compound, functional, remark, thermochemical reaction threshold ΔE(0 K) [eV]
CuBr⁺ + CuBr⁻ ion-pair channel in electron collisions with gas-phase [CuBr]2, r²SCAN-D4//ωB97X-D3(BJ), not checked against measurements, 10.28